With r2SCAN+U, we obtain for Fe2O(CO3)2 (P21/c) a mean Bader basin volume V_Bader of Fe of 9.9 Å3, a mean Bader basin volume V_Bader of C of 3.3 Å3 and a mean Bader basin volume V_Bader of O of 17.4 Å3.
With r2SCAN meta-GGA, we obtain for Li3Cr2NpS6 (C2/m) a mean Bader basin volume V_Bader of Li of 3.7 Å3, a mean Bader basin volume V_Bader of Cr of 10.0 Å3, a mean Bader basin volume V_Bader of Np of 19.4 Å3 and a mean Bader basin volume V_Bader of S of 26.8 Å3.
With r2SCAN meta-GGA, we obtain for CaCeO2Te (I4mm) a mean Bader basin volume V_Bader of Ca of 12.9 Å3, a mean Bader basin volume V_Bader of Ce of 17.8 Å3, a mean Bader basin volume V_Bader of O of 13.4 Å3 and a mean Bader basin volume V_Bader of Te of 42.3 Å3.
Calculations on ThOs2Ge2 (I4/mmm) with r2SCAN meta-GGA yield a mean Bader basin volume V_Bader of Th of 21.3 Å3, a mean Bader basin volume V_Bader of Os of 20.1 Å3 and a mean Bader basin volume V_Bader of Ge of 15.2 Å3.
With r2SCAN meta-GGA, we obtain for Mn3Sc3S8 (C2/m) a mean Bader basin volume V_Bader of Mn of 13.0 Å3, a mean Bader basin volume V_Bader of Sc of 10.0 Å3 and a mean Bader basin volume V_Bader of S of 27.7 Å3.
Calculations on C10H23NO4 (P-1) with r2SCAN+rVV10 yield a mean Bader basin volume V_Bader of C of 10.0 Å3, a mean Bader basin volume V_Bader of H of 4.5 Å3, a mean Bader basin volume V_Bader of O of 17.6 Å3 and a mean Bader basin volume V_Bader of N of 7.3 Å3.
With r2SCAN meta-GGA, we obtain for BaPdIn (P213) a mean Bader basin volume V_Bader of Ba of 31.2 Å3, a mean Bader basin volume V_Bader of Pd of 31.1 Å3 and a mean Bader basin volume V_Bader of In of 32.0 Å3.
Calculations on La4GaSe3 (Pm-3m) with r2SCAN+rVV10 yield a mean Bader basin volume V_Bader of La of 24.0 Å3, a mean Bader basin volume V_Bader of Ga of 34.8 Å3 and a mean Bader basin volume V_Bader of Se of 33.0 Å3.
With r2SCAN meta-GGA, we obtain for Zr3Co8Ir (R3m) a mean Bader basin volume V_Bader of Zr of 13.1 Å3, a mean Bader basin volume V_Bader of Co of 12.8 Å3 and a mean Bader basin volume V_Bader of Ir of 20.1 Å3.
With r2SCAN+rVV10, we obtain for Fr2RbAsI6 (Fm-3m) a mean Bader basin volume V_Bader of Fr of 51.4 Å3, a mean Bader basin volume V_Bader of Rb of 26.2 Å3, a mean Bader basin volume V_Bader of As of 17.7 Å3 and a mean Bader basin volume V_Bader of I of 54.7 Å3.
With r2SCAN+U+rVV10, we obtain for Rb2CrI6 (Fm-3m) a mean Bader basin volume V_Bader of Rb of 29.8 Å3, a mean Bader basin volume V_Bader of Cr of 11.4 Å3 and a mean Bader basin volume V_Bader of I of 46.1 Å3.
Calculations on MgRhZn (Imma) with r2SCAN meta-GGA yield a mean Bader basin volume V_Bader of Mg of 6.3 Å3, a mean Bader basin volume V_Bader of Rh of 25.3 Å3 and a mean Bader basin volume V_Bader of Zn of 15.2 Å3.
With r2SCAN meta-GGA, we obtain for Zr8MoSn2 (Immm) a mean Bader basin volume V_Bader of Zr of 19.4 Å3, a mean Bader basin volume V_Bader of Mo of 27.0 Å3 and a mean Bader basin volume V_Bader of Sn of 31.2 Å3.
Calculations on SrMg5In6 (Cmmm) with r2SCAN meta-GGA yield a mean Bader basin volume V_Bader of Sr of 19.7 Å3, a mean Bader basin volume V_Bader of Mg of 9.5 Å3 and a mean Bader basin volume V_Bader of In of 37.6 Å3.
With r2SCAN meta-GGA, we obtain for Cu2Co3PdSe8 (R3m) a mean Bader basin volume V_Bader of Cu of 13.2 Å3, a mean Bader basin volume V_Bader of Co of 10.2 Å3, a mean Bader basin volume V_Bader of Pd of 21.1 Å3 and a mean Bader basin volume V_Bader of Se of 22.3 Å3.
Calculations on Ba2NCl (R-3m) with r2SCAN+rVV10 yield a mean Bader basin volume V_Bader of Ba of 27.4 Å3, a mean Bader basin volume V_Bader of N of 21.3 Å3 and a mean Bader basin volume V_Bader of Cl of 33.0 Å3.
With r2SCAN meta-GGA, we obtain for Zr5Sb3S (P63/mcm) a mean Bader basin volume V_Bader of Zr of 16.1 Å3, a mean Bader basin volume V_Bader of Sb of 29.6 Å3 and a mean Bader basin volume V_Bader of S of 19.4 Å3.
With r2SCAN+U, we obtain for monoclinic tungsten dioxide a mean Bader basin volume V_Bader of W of 10.6 Å3 and a mean Bader basin volume V_Bader of O of 11.8 Å3.
Calculations on Y2Mg7 (R-3m) with r2SCAN meta-GGA yield a mean Bader basin volume V_Bader of Y of 23.9 Å3 and a mean Bader basin volume V_Bader of Mg of 20.4 Å3.
With r2SCAN meta-GGA, we obtain for V2Ru3Ga (P4/mmm) a mean Bader basin volume V_Bader of V of 9.1 Å3, a mean Bader basin volume V_Bader of Ru of 17.0 Å3 and a mean Bader basin volume V_Bader of Ga of 11.2 Å3.
Calculations on C16H13FO2S (P-1) with r2SCAN+rVV10 yield a mean Bader basin volume V_Bader of C of 10.3 Å3, a mean Bader basin volume V_Bader of H of 6.4 Å3, a mean Bader basin volume V_Bader of O of 15.7 Å3, a mean Bader basin volume V_Bader of S of 15.5 Å3 and a mean Bader basin volume V_Bader of F of 16.8 Å3.
With r2SCAN meta-GGA, we obtain for KNaSmTaO5 (P4/nmm) a mean Bader basin volume V_Bader of K of 19.9 Å3, a mean Bader basin volume V_Bader of Na of 8.0 Å3, a mean Bader basin volume V_Bader of Sm of 15.0 Å3, a mean Bader basin volume V_Bader of Ta of 10.4 Å3 and a mean Bader basin volume V_Bader of O of 16.0 Å3.
With r2SCAN+rVV10, we obtain for CuCoMnSe3 (P21/m) a mean Bader basin volume V_Bader of Cu of 12.7 Å3, a mean Bader basin volume V_Bader of Co of 11.7 Å3, a mean Bader basin volume V_Bader of Mn of 11.3 Å3 and a mean Bader basin volume V_Bader of Se of 27.9 Å3.
With r2SCAN meta-GGA, we obtain for Zr3RhPt2In2Al (Amm2) a mean Bader basin volume V_Bader of Zr of 14.3 Å3, a mean Bader basin volume V_Bader of Rh of 24.1 Å3, a mean Bader basin volume V_Bader of Pt of 27.2 Å3, a mean Bader basin volume V_Bader of In of 19.8 Å3 and a mean Bader basin volume V_Bader of Al of 8.0 Å3.